## TiC-gated stack of 2.5-nm-thick HfO2 on 0.7-nm-thick SiO2 whose oxygen layer contains 3 N and whose contact plane contains 2 Al and 2 Ga
DFT-PBE results
ideal work of adhesion: 5.35 J m⁻²